First-principles data

[RPBE on r2SCAN geometries] hexagonal Pd2Si (space group No. 189), solute Li atoms, chemical potentials bounded by the elemental phases or spontaneous vacancy formation, competing compounds not considered (remark: the same calculation in r2SCAN missed its lab check; this route is in doubt): Pd-rich equilibrium activation enthalpy of diffusion via V_Pd, with its most stable site as the zero of energy = 3.87 eV, Q (V_Pd mechanism, equilibrium, Si-rich, from the most stable site) = 1.48 eV